YCd2PO6 [R-3] | DFT-r2SCAN | mean electron effective mass: 0.34 m_e
Zn3BeS3Te [P3m1] | r2SCAN+rVV10 | mean electron effective mass: 0.22 m_e
CaLiN [P4_2/mmc] | PBEsol+D3(BJ) | mean electron effective mass: 0.29 m_e
Mg3BaO4 [Cmmm] | vdW-DF-cx | mean electron effective mass: 0.28 m_e
Ga2In2SeS3 [Pm] | DFT-r2SCAN | mean electron effective mass: 0.40 m_e
Ga2InB2As5 [R3m] | DFT-HSE06 (remark: doubtful: the gap is so narrow that the bands may be inverted) | mean electron effective mass: 0.08 m_e
Ba3Sc2Cu2O5S2 [I4/mmm] | DFT-r2SCAN | mean electron effective mass: 0.46 m_e
Ca3BPO3 [P6_3/mmc] | PBEsol+D3(BJ) (remark: doubtful) | mean electron effective mass: 0.98 m_e
SrHfSe3 [P-1] | optPBE-vdW (remark: doubtful) | mean electron effective mass: 0.35 m_e
MgCaSi2N4 [I-4] | r2SCAN+D4 | mean electron effective mass: 0.38 m_e
AgTlSiSe4 [I-4] | WC (remark: doubtful: the gap is so narrow that the bands may be inverted) | mean electron effective mass: 0.06 m_e
Rb3TeO3F3 [R3] | DFT-PBEsol | mean electron effective mass: 0.68 m_e
Sr6SeTe5 [C2/m] | TASK (remark: doubtful) | mean electron effective mass: 0.36 m_e
NbNa2RbO4 [I-42m] | DFT-PBEsol | mean electron effective mass: 0.65 m_e
Zn2Cd2STe3 [Pmm2] | DFT-PBEsol | mean electron effective mass: 0.08 m_e
Al2GaAs3 [Cmc2_1] | DFT-r2SCAN | mean electron effective mass: 0.21 m_e